Within GGA-PBEsol, ZrTiVN3 (P312) is found to have a formation energy of -1.40 eV per atom.